Simulation summary

Q: What does DFT-PBEsol give for O8Sn3Ti in #21?
A: The volume per atom is 14 Å^3/atom.